Q: What does optB88-vdW//rev-vdW-DF2 give for atomic N adsorbed on Mo(321) precovered with 9.0 C per nm² (1.11 nm² cell) (remark: the same calculation in rev-vdW-DF2 missed its lab check on clean surfaces; the surface itself rearranges; the search may have missed a lower arrangement of the layer; may include a further rebuilding of the surface)?
A: The formation energy relative to NH3(g) and H2(g) is -0.40 eV and the shift in adsorption energy vs. the clean surface (positive if weaker) is 0.49 eV.

Q: What does rev-vdW-DF2 give for CH3CH adsorbed on N-terminated ε-TaN(10-11) (remark: this method missed its lab check)?
A: The formation energy relative to CH4(g) and H2(g) is 0.56 eV.

Q: What does r²SCAN+rVV10//rev-vdW-DF2 give for CH3CHOH(ads) on Cl-precovered Rh(111) with an Cl areal density of 6.0 × 10^14 cm⁻² (supercell area of 1.01 nm²) (remark: the same calculation in rev-vdW-DF2 missed its lab check on clean surfaces; the slab's lower magnetic state isn't used)?
A: The ΔE_form with CH4, H2O and H2 gases as the energy reference is 1.46 eV and the shift in adsorption energy vs. the clean surface (positive if weaker) is 0.16 eV.

Task: estimate the rev-vdW-DF2 result for atomic Si adsorbed on Si-terminated NiSi2(111) (remark: this method missed its lab check).
Answer: formation energy relative to SiH4(g) and H2(g) -0.13 eV

Task: estimate the hybrid DFT (HSE06) result for nitrogen substituting for oxygen in amorphous indium gallium zinc oxide (In:Ga:Zn = 1:2:1) (O site, pre-defect bonds to Ga of 1.88/1.93/1.98 Å, E_F = E_C, vs. ½N2 and ½O2) (remark: a learned potential made the glass; not checked against measurements, and a related check on crystals missed; a single hole may be bound too weakly; one site in one model).
Answer: defect formation energy E^f[X^q] for q = 0 4.68 eV

Q: What does RPBE//rev-vdW-DF2 give for CCHCHC(O)CHC adsorbed on Ru(10-15) (remark: the same calculation in rev-vdW-DF2 missed its lab check)?
A: The ΔE_form with CH4, H2O and H2 gases as the energy reference is 8.12 eV.

Q: What does r²SCAN+rVV10//rev-vdW-DF2 give for SiH2(ads) on NbSi2(10-12) with Si termination (remark: the same calculation in rev-vdW-DF2 missed its lab check)?
A: The formation energy relative to SiH4(g) and H2(g) is -0.86 eV.

Task: estimate the RPBE//rev-vdW-DF2 result for BH(ads) on F-precovered Ir(211) with an F areal density of 14.6 × 10^14 cm⁻² (supercell area of 1.09 nm²) (remark: the same calculation in rev-vdW-DF2 missed its lab check on clean surfaces; the layer rearranges into a higher form than its reference, and a lower one may exist; the layer has a lower arrangement that the search missed).
Answer: formation energy relative to BH3(g) and H2(g) -0.61 eV and shift in adsorption energy vs. the clean surface (positive if weaker) 1.58 eV